First-principles data

gaseous SbO2F, name: fluorodioxoantimony | r²SCAN-D4//ωB97X-D3(BJ) (remark: not checked against measurements) | vertical ionization energy: 11.65 eV | AIE: 11.38 eV | vertical electron affinity EA_v: 2.06 eV | EA (adiabatic): 3.49 eV | anion vertical detachment energy: 4.04 eV
CCN(a) → CN(a) + C(a), Al3Ta(110), Al termination | rev-vdW-DF2 (remark: not checked against measurements) | reaction energy for separately adsorbed reactants and products: 1.24 eV
gas-phase reaction Sn(NEtMe)4 + H2S → Sn(NEtMe)3(SH) + HNEtMe | transition-state theory on PBE0-D3(BJ) (remark: not checked against measurements; the reactants first form a complex; the barrier from the reactants' complex may be much higher) | base-10 logarithm of the per-molecule reaction rate in s⁻¹ at 200 °C and p(co-reactant) = 100 Pa: 3.8 | base-10 logarithm of the per-molecule reaction rate in s⁻¹ at 300 °C and p(co-reactant) = 100 Pa: 3.4 | base-10 logarithm of the per-molecule reaction rate in s⁻¹ at 400 °C and p(co-reactant) = 100 Pa: 3.2
bare Ru(0001), N atom (in C2H5N; bonded to 2 C, and to 2 Ru of the surface) of the adsorbed product of the step NMe2* → MeN=CH2* + H* (earlier: NMe2 is adsorbed alone), coverage 0.99 per nm² | RPBE ΔSCF on r²SCAN+rVV10 geometries (remark: not checked against measurements; the product may have lower forms) | core-level N 1s binding-energy shift (relative to N bonded to H and 2 C in gaseous HNMe2, after adding the adsorbate-free surface's work function): -1.79 eV
Ge(GeH3)2F–H + HF reaction in water (Ge–H cleavage, germanium cluster model), 1 M etchant, 3 more waters treated explicitly, direct channel with no intermediate adduct, distinct from the lowest-lying path found | PBE0-D3(BJ)/SMD//B3LYP-D4 (remark: this method missed its lab check; ωB97M-V's barriers for Ge and SiGe are far above those from measured etch rates) | Δ‡G at 25 °C (greatest increase from the reactants or any preceding local minimum): 120.4 kJ mol⁻¹
Mo3Al (Pm-3n), point defect Mo(i) | RPBE + transition-state theory with r²SCAN vibrations (remark: the same calculation in r2SCAN missed its lab check on diffusion in compounds) | log₁₀ of the defect's own diffusivity (cm²/s, not multiplied by defect concentration) at 300 °C: -5.8
pristine (110) facet of W, ordered monolayer of the phosphonic acid C12H24F3O3P (R-PO(OH)2 → RPO3H* + ½ H2, R = 12,12,12-trifluorododecyl) | rev-vdW-DF2 (remark: not checked against measurements; a small difference, which magnifies errors) | incremental reaction energy per added molecule (3.54 → 4.04 nm⁻², negative if exothermic): -3.9 eV | incremental reaction energy per added molecule (4.04 → 4.72 nm⁻², negative if exothermic): -4.8 eV
atomic hydrogen adsorbed on the Ni–Si-terminated (010) surface of NiSi, axes b < a < c, 1.7 H atoms/nm², most stable site | RPBE on rescaled rev-vdW-DF2 geometries (remark: the same calculation in rev-vdW-DF2 missed its lab check on pure metals) | ΔE_ads for ½ H2(g) + * → H* (negative if exothermic): -0.33 eV
dissociative attachment process e + MoF(NH2) → F⁻ + Mo(NH2) in the gas phase | ωB97M-V//ωB97X-D3(BJ) (remark: not checked against measurements; a structure keeps a stray imaginary mode) | reaction threshold energy from thermochemistry at 0 K: 2.25 eV
amorphous In-Ga-Zn-O (In:Ga:Zn = 2:1:3), O atom (bonded to 2 In, 1 Ga and 1 Zn; 3.29 Å from the defect) at an O vacancy (charge +2; the missing O was bonded to 2 In and 1 Zn; nearest metals Zn at 2.1 Å, In at 2.2 Å, In at 2.3 Å, In at 3.3 Å and Zn at 3.5 Å) | r²SCAN (remark: not checked against measurements; a learned potential made the glass; without the cell's charged background, about 0.2 eV higher per unit of positive charge; with the core hole its sign may differ) | initial-state O 1s binding energy relative to the average for oxygen in the defect-free film: 0.49 eV | O 1s binding energy shift in the initial-state approximation, relative to the same atom without the defect: 0.19 eV
the reaction CH2C* → CH2* + C* on Si-terminated C54-TiSi2(111) | harmonic transition-state theory on RPBE//rev-vdW-DF2 | log10 of the forward rate constant in s⁻¹ at 200 °C: 0.0 | log10 of the forward rate constant in s⁻¹ at 300 °C: 2.3 | log10 of the forward rate constant in s⁻¹ at 400 °C: 3.9
gas-phase reaction Cu(acac)2 → Cu(CH3C(O)CHCO)(acac) + CH3, acac: acetylacetonate | rev-vdW-DF2//PBE0-D3(BJ) (remark: not checked against measurements) | enthalpy of reaction at 298 K: 274.4 kJ mol⁻¹
gas-phase reaction CH3NHCN → CH3 + NHCN | a collision-limit estimate on ωB97M(2)//PBE0-D3(BJ) with Lindemann falloff (remark: not checked against measurements) | log10(k_max / s⁻¹) at 300 °C in 100 Pa N2, with k_max an upper bound on the rate constant: -12.5
substitutional defect Re_Hf in an unsupported 1T-HfSe2 sheet one monolayer thick | rev-vdW-DF2 (remark: such values missed their lab check) | ε(-/0) − Ev: 0.42 eV | Ec − ε(-/0): 0.15 eV | absolute (0/-1) transition level (vacuum level = 0): -5.28 eV | ε(2-/-) − Ev: 0.79 eV | Ec − ε(2-/-): -0.22 eV | absolute (-1/-2) transition level (vacuum level = 0): -4.90 eV
self-trapped holes (peroxide, charge state +2) in amorphous In-Ga-O (In:Ga = 1:1), localized within a few Å of an O site at the valence band maximum, originally coordinated by one Ga (1.91 Å) and two In (2.04, 2.13 Å) | DD-PBE0 (remark: a learned potential made the glass; not checked against measurements, and a related check on crystals missed; a single hole may be bound too weakly; one site in one model) | effective U of the defect: -0.21 eV
a-Al2O3 slab with 7.2 surface OH per nm², MoCl5 adsorbed on a full inhibitor layer of 1,2,4-triazole (bound by triazole + OH* → C2H2N3* + H2O; 2.7 per nm²), less one molecule per cell,, supercell area of 1.11 nm² | transition-state theory on HSE06-D3(BJ)//r²SCAN+rVV10 (remark: not checked against measurements; one patch of a glass that a learned potential made; the slab has a lower form; with estimated vibrations) | Arrhenius activation energy of molecular desorption at 400 °C: 1.87 eV | 250 °C rate constant for desorption as the intact molecule, as log10(k/s⁻¹): 0.1 | 400 °C rate constant for desorption as the intact molecule, as log10(k/s⁻¹): 4.1 | 550 °C rate constant for desorption as the intact molecule, as log10(k/s⁻¹): 6.7
4H-silicon carbide, diffusion of Si-site N via Si vacancies, path: the lowest for long-range travel within one plane, charge -2 | HSE06 (remark: the supercell may bias an open shell's anisotropy; not checked against measurements) | rate of change of the diffusion barrier with equibiaxial tensile strain in the (001) plane: 39 meV/% | lowest (signed) strain coefficient of the migration energy among orientations, under uniaxial tension along [100]: -83 meV/% | maximum strain derivative of the migration barrier over orientations, uniaxial stress along [100] (tensile strain positive): 144 meV/%
antipolar orthorhombic Pbca ZrO2 with cation fractions of 12.5% indium and 12.5% tantalum, cell and ions relaxed to zero stress, single Zr24In4Ta4O64 SQS cell | r²SCAN (remark: not checked against measurements) | min(apc, bpc, cpc): 5.030 Å | intermediate pseudocubic lattice constant: 5.090 Å | pseudocubic long-axis length: 5.252 Å
diamond cubic Si (Fd-3m), interstitial C next to interstitial H, charge 0, spin 1/2, about C1 symmetry, nucleus: H with 1 C at 1.10 Å, part of the defect, 2.33 Å from the atom with the most spin | PBEsol on HSE06 geometries | ¹H isotropic hyperfine coupling constant: -0.72 MHz | ¹H dipolar hyperfine coupling T (A∥ = a_iso + 2T): 0.96 MHz | spin-up minus spin-down electron count in the atom's Voronoi cell: 0.003 electrons
aqueous C3H5O3⁻ ion, singlet, protonated at alcohol O; ligand, in any protonation state: L-lactate | ωB97M-V/SMD//B3LYP-D4 with no outer waters | IAO-derived charge q on the most negatively charged ligating atom: -0.77 e | most positive IAO partial charge among the hydrogen atoms: 0.384 e
polar orthorhombic ZrO2 with both Si substitution (3.12% of cation sites) and uncompensated O-site vacancies (1.56% of O sites), zero stress, single Zr31SiO63 SQS, single domain, axis 1 ∥ long axis, axis 3 ∥ P (fluorite reference) | r²SCAN+rVV10 (remark: not checked against measurements) | elastic stiffness C11: 350 GPa | elastic stiffness C22: 366 GPa | elastic stiffness C33: 358 GPa | elastic stiffness C23: 122 GPa | elastic stiffness C13: 104 GPa | elastic stiffness C12: 134 GPa
Fe2P-type dinickel phosphide | rev-vdW-DF2 (remark: not checked against measurements) | ΔHf (from solid Ni and black phosphorus): -0.48 eV atom⁻¹
antipolar Pbca HfO2 doped with 75 cat.% Zr that successively fills adjacent cation planes perpendicular to the b axis of the polar phase, unstrained Zr24Hf8O64 supercell | HSE06 on r²SCAN+rVV10 geometries (remark: not checked against measurements) | relative energy with respect to the ferroelectric Pca2_1 phase: -9.0 meV per formula unit
*HCOOH → *HCOO + *H over Cu(111) | rev-vdW-DF2 (remark: not checked against measurements) | reaction energy for separately adsorbed reactants and products: -0.37 eV
gaseous YFCl2⁺, doublet, cation of: dichlorofluoroyttrium | ωB97X-D3(BJ) | vibrational wavenumber in the harmonic approximation (mode 1 out of 6, lowest first): 87 cm^-1 | vibrational wavenumber in the harmonic approximation (mode 2 out of 6, lowest first): 97 cm^-1 | vibrational wavenumber in the harmonic approximation (mode 3 out of 6, lowest first): 214 cm^-1 | vibrational wavenumber in the harmonic approximation (mode 4 out of 6, lowest first): 265 cm^-1 | vibrational wavenumber in the harmonic approximation (mode 5 out of 6, lowest first): 370 cm^-1 | vibrational wavenumber in the harmonic approximation (mode 6 out of 6, lowest first): 676 cm^-1
polar orthorhombic (Pca21) ZrO2 with Gd on 3.12% of the cation sites, Ga on 3.12% of the cation sites and compensating vacancies on 1.56% of the O sites, stress-free, one quasi-random Zr30GdGaO63 cell | r²SCAN+rVV10 | CN_eff(O): 3.3 | average length of bonds to O: 2.139 Å
IGZO (InGaZnO4) (P2/m), point defect Ga(i), ordered cation arrangement, net magnetization 1 μB (q = +2), 0 μB (q = +1), local-minimum rather than ground-state structure for q = +1 | HSE06 (remark: one charge is never the lowest (negative U); the same atoms are lower as another defect) | mass-weighted displacement ΔQ between charge states +2 and +1: 1.72 amu^½ Å | maximum displacement of any atom between the q = +2 and q = +1 geometries: 0.13 Å
reaction Ta(N(CH3)2)4(NH)* → Ta(N(CH3)2)4N* + H* on N-terminated ε-TaN(10-11) | optB88-vdW//rev-vdW-DF2 (remark: this method puts whole depositions too far uphill) | reaction energy for separately adsorbed reactants and products: -1.00 eV
bond-breaking step HCOOH* → COOH* + H* on fluorine-precovered molybdenum (110), 7.1 F nm⁻², A = 1.12 nm² | harmonic transition-state theory on RPBE//rev-vdW-DF2 (remark: the barrier may be too high, as the path starts above the reactants' lowest state; the layer rearranges into a higher form than its reference, and a lower one may exist; any barrier to entering the layer is left out) | log10(sr) at 300 °C, with sr the reactive sticking coefficient without blocking by the layer: -7.6
reaction Si(SiH3)2(OH)-SiH3 + HF2⁻ (Si-Si cleavage, aqueous, Si cluster model), 1 further explicit water, etchant at 1 mol/L, associative path | DLPNO-CCSD(T)/CBS//B3LYP-D4 plus ωB97M-V/SMD solvation (remark: this method missed its lab check; rough, as its top isn't a saddle; with so few waters the separated reactants lie too high, so the etchant seems too reactive) | Δ‡G at 25 °C (greatest increase from the reactants or any preceding local minimum): 82.1 kJ mol⁻¹ | log₁₀(k_TST/s⁻¹) per bond (25 °C, [etchant] = 1 M): -1.6
GaP (F-43m), Cd on Ga's site at the intrinsic stacking fault on (111), charge -1 | PBEsol on rescaled r²SCAN geometries (VASP) (remark: not checked against measurements; uncertain by about 0.005 eV from the potential step across the fault) | dopant segregation energy at the site closest to the fault plane, taken from the side of the polar fault with the lower dopant energy, negative values meaning segregation is favored: -0.031 eV
gaseous IrH2F, name: fluorodihydridoiridium | binary-encounter-Bethe (BEB) theory on Hartree-Fock orbitals with an ωB97M-V threshold (remark: not checked against measurements; Hartree-Fock's electronic state may differ from DFT's) | total electron ionization (EI) cross-section maximum: 7.58 Å² | E(σ_max) for electron-impact ionization: 84 eV